* nitrogen in-diffusion at the stepped Ir(211) surface, N coverage 1.4 atoms/nm², from the most stable surface site to the most stable subsurface site up to 2.15 Å deep: rev-vdW-DF2 + harmonic transition-state theory log10 of the rate coefficient in 1/s at 200 °C -12.8, log10 of the rate coefficient in 1/s at 300 °C -8.3, log10 of the rate coefficient in 1/s at 400 °C -5.2
* outward hydrogen transport at the (111)-oriented rhodium surface, hydrogen coverage 1.8 nm⁻², from the most favorable site 2.15–4.3 Å beneath the surface to the most favorable one at most 2.15 Å beneath it, neglecting quantum tunneling: r2SCAN+rVV10 + harmonic transition-state theory on rescaled rev-vdW-DF2 geometries and vibrations (remark: the slab may have a lower magnetic state) log10 of the rate coefficient in 1/s at 200 °C 6.8, log10 of the rate coefficient in 1/s at 300 °C 7.8, log10 of the rate coefficient in 1/s at 400 °C 8.6
* amorphous Si<sub>36</sub>N<sub>22</sub>C<sub>28</sub>H<sub>54</sub> (SiCN:H, [H] = 39 at.%), reaction Si-CH3 + HF → Si-F + CH4 of one molecule with one Si-CH3 bond, site selected for a low-lying product state, Si–C distance 1.85 Å, first shell of 2 N and 2 C for the attacked Si, 3 H and 1 Si for the leaving C, Si–C–neighbor angles 108°, 110°, 114°: transition-state theory on r2SCAN+rVV10 (remark: not checked against measurements; the glass is a bond-switching model; may be several orders of magnitude too high; the highest of 2 saddles; no tunnelling or back reaction) log10 rate coefficient (s⁻¹, molecule already at the bond, 25 °C) -17.6, log₁₀ of the pseudo-first-order rate constant per bond in s⁻¹, in equilibrium with gas at 1 bar and 25 °C -23.1